Simulation summary

HISS run on Pd8Te, (110) film, about 12 Å thick, with Ni for the outermost Pd finished: largest single-site spin moment (m_max) = 0.983 μB
GGA-PBEsol run on FeCo2Al8(001) (space group Immm), 10.6 Å film (remark: not the ground state) finished: net spin moment = 0.04 μB/atom
r²SCAN run on Mg3ZnO4 (space group P-43m), neutral Zn-on-Mg antisite, 32-atom cell, from the pure elements finished: formation energy = 2.44 eV
HSE run on LaAgInGa (space group F-43m), (110) surface, 7.5 Å film (remark: doubtful: it includes the strain energy of another functional's geometry) finished: surface energy per unit area = 0.75 J m⁻²
r²SCAN run on NbMo2Si6 (space group C222), neutral vacancy on the Si sublattice (next to 4 Mo, 1 Nb and 5 Si), 36-atom cell finished: mean radial shift ⟨Δr⟩ of the defect's first neighbours (negative if inward) = -0.048 Å, maximum atomic displacement in the host lattice = 0.211 Å
r²SCAN run on Cu2CdGeSeTe3(010) (space group Cm), 8.5 Å film finished: calculated electronic band gap = 1.04 eV
GGA-PBEsol run on TiTa4Mn5 (space group P4/mmm) finished: elastic stiffness constant C33 = 457.3 GPa, elastic stiffness constant C44 = 71.50 GPa, isotropic Poisson ratio (VRH) = 0.318, aggregate compressional wave velocity V_P = 5.450 km s⁻¹, isotropic aggregate V_S = 2.814 km s⁻¹, Debye characteristic temperature from elastic data = 392.6 K
GGA-PBEsol run on CsCuCdSe2 (space group C2/m), neutral vacancy on the Cd sublattice, 30-atom cell, from the pure elements finished: formation energy = 1.46 eV
GGA-PBEsol run on Ca4Ir (space group I4_1/amd) finished: calculated electronic band gap = 0.00 eV
LDA run on Rh2NiAl3 (space group P4/mmm) finished: DOS within ~0.2 eV of E_F = 0.417 states/eV per atom
r²SCAN run on Hg5SeTe4 (space group Cm), (010) surface, 6.8 Å film finished: surface energy per unit area = 0.16 J m⁻²
PET-OMat-S (machine-learned potential) run on RbK3Au2P2 (space group Pm), neutral P vacancy (site 1 of 2), 32-atom cell, from the pure elements finished: formation energy = 2.28 eV